First-principles data

1. MgW2 (No. 227): PW91 formation energy 0.50 eV/atom